Formula  Space group  Case  Theory  Intrinsic resistivity at 300 K [uOhm cm]  experiment
tetragonal TiTaNb₂C₄  I-4m2  -  GGA-PBEsol  18  -
gamma-MoC  P-6m2  -  r²SCAN  8  MoC (fcc, Fm-3m): resistivity 49 μΩ cm
B1 zirconium carbide  -  -  r²SCAN  18  resistivity 63.4 μΩ cm (fcc)
B19 WIr  Pmma  +0.75% (001) biaxial strain  GGA-PBEsol  11  -
Nb2C  P-3m1  at 3 GPa  r²SCAN  22  Nb2C (hcp, P63/mmc) at ambient pressure: resistivity 65 μΩ cm (298 K)
purple plague (AuAl2)  Fm-3m  -  r²SCAN  6  resistivity 7.9 μΩ cm (face-centred cubic)
AlB2-type zirconium diboride  -  -  GGA-PBEsol  5  resistivity 9.2 μΩ cm (AlB2 type, 293 K)
rhombohedral HfTiC  R3m  -  r²SCAN  33  -
tetragonal TiMo₂  I4/mmm  -  GGA-PBEsol  8  -
L12 YAl3  Pm-3m  -  GGA-PBEsol  8  -
211 MAX phase Nb₂AlC  -  uniaxial strain ε = +1.2% along [0001]  GGA-PBEsol  16  unstrained Nb2AlC (211 MAX phase, P63/mmc): resistivity 39 μΩ cm (300 K)
HfMoCP  P3m1  -  r²SCAN  70  -